DFT results

Crystal; Case; Method; Nearest surface Co distance from adsorbate H [Å]; Nearest surface Al distance from adsorbate H [Å]
atomic H adsorbed on Al/Co-terminated CoAl(110) precovered with 7.7 CH3 per nm²; 0.91 nm² cell; rev-vdW-DF2; 1.67; 1.86